crystal	system	method	remark	result
β-Si<sub>3</sub>N<sub>4</sub>(0001) with 6.0 × 10¹⁴ NH<sub>2</sub>/cm² and 6.0 × 10¹⁴ NH/cm²	etch step (*N)2(*NH)Si(SH) + HF(g) → (*N)2(*NH)SiF + H2S(g) (HF replacing SH), 1.50 nm² supercell	HSE06-D3(BJ)//r2SCAN+rVV10 with a ωB97M-V cluster correction	not checked against measurements	adsorption energy of the pre-reaction complex (negative if exothermic) -0.69 eV
bare Ge(100) with asymmetric dimers in a p(2×2) arrangement	reaction AlMe2(OiPr) → AlMe(OiPr)* + Me* (dissociative adsorption), surface cell area 1.28 nm²	HSE06-D3(BJ)//r2SCAN+rVV10	not checked against measurements	precursor-state adsorption energy before reaction (negative = bound) -2.14 eV; reaction energy with the separated reactants as the zero of energy, to the product -2.18 eV; product energy referenced to the separated reactants, at the energetically preferred site found -2.50 eV
(101) surface of α-cristobalite SiO<sub>2</sub> with a single-silanol density of 4.9 nm⁻²	etch step (*CH2)(*O)2SiF + CH3F(g) → (*CH2)(*O)SiF2 + *OCH3 (CH3F breaking the Si-O back bond; CH2 in place of one of the site's O neighbours), 1.63 nm² supercell	HSE06-D3(BJ)//r2SCAN+rVV10 with a CCSD(T) cluster correction	not checked against measurements	adsorption energy of the pre-reaction complex (negative if exothermic) -0.40 eV; product energy minus the sum of the isolated reactant energies 0.89 eV
Br-terminated Si(100)-(2×1), one Br per dimer atom	etch step (*Si)2(*SiBr)SiBr + H(g) → (*Si)(*SiBr)SiHBr + *Si• (H• breaking the Si-Si back bond), surface unit cell of 1.18 nm²	rev-vdW-DF2//r2SCAN+rVV10	not checked against measurements	adsorption energy of the unreacted molecule (negative = exothermic) -0.08 eV; reaction energy with the separated reactants as the zero of energy -0.89 eV
bare (10-10) surface of GaN	etch step PF3(g) → F (on 1 Ga) + PF2 (on 1 Ga and 1 N), with the surface's Ga-N formed, and Ga-N parted (PF3 breaking its P-F bond), 0.99 nm² supercell	RPBE//r2SCAN+rVV10	not checked against measurements; the adsorbed state is a chemically bound adduct; the path starts from an adduct	adsorption energy of the pre-reaction complex (negative if exothermic) 0.21 eV
hydroxylated α-Al<sub>2</sub>O<sub>3</sub>(0001), with 15.3 bridging OH per nm²	reaction O-GaMe2* + H2O → O-GaMe(OH)* + CH4 (co-reactant's ligand exchange; following O-H* + GaMe3 → O-GaMe2* + CH4; the grafted Ga is bonded to one O and one OH of the surface), 1.37 nm² surface cell	HSE06-D3(BJ)//r2SCAN+rVV10	not checked against measurements; includes a rearrangement of the surface	energy of adsorption of the unreacted species (exothermic taken as negative) -0.66 eV
hydroxylated monoclinic HfO<sub>2</sub>(-111) surface with terminal and bridging OH densities of 2.3 and 2.3 nm⁻², respectively	reaction O-H* + Sb(OEt)3 → O-Sb(OEt)2* + EtOH (first ligand exchange), surface cell area 1.31 nm²	RPBE//r2SCAN+rVV10	not checked against measurements; other bonds change too	precursor-state adsorption energy before reaction (negative = bound) -0.21 eV; reaction energy from separated reactants to separated products -0.07 eV; product-complex energy relative to the separated reactants (products adsorbed, not yet desorbed) -0.12 eV; energy needed to release the adsorbed product into the gas phase 0.05 eV
clean GaAs(110) under +1.5% biaxial strain	reaction PH3(g) → PH2* + H* (dissociative adsorption; PH2 goes to the Ga atom and H to the As atom) at two bonded surface atoms (bare Ga and bare As), surface cell area 1.39 nm²	HSE06-D3(BJ)//r2SCAN+rVV10	not checked against measurements	precursor-state adsorption energy before reaction (negative = bound) -0.96 eV; reaction energy with the separated reactants as the zero of energy, to the product -0.75 eV
bare monoclinic ZrO2(-111)	reaction Sn(NMe2)4 → Sn(NMe2)3* + NMe2* (dissociative adsorption), 1.33 nm² cell	r2SCAN+rVV10	not checked against measurements	energy of adsorption of the unreacted species (exothermic taken as negative) -3.30 eV; E<sub>rxn</sub> of the product vs. separated reactants -2.94 eV; ΔE from isolated reactants to the product in its lowest-energy configuration found -3.48 eV
otherwise H-terminated diamond (110) surface	reaction B(CH3)3(g) → B(CH3)2* + CH3* (dissociative adsorption) at two bonded surface atoms (bare C and bare C), surface cell area 1.07 nm²	ωB97M-V//r2SCAN+rVV10	not checked against measurements	precursor-state adsorption energy before reaction (negative = bound) -0.53 eV; reaction energy with the separated reactants as the zero of energy, to the product -1.18 eV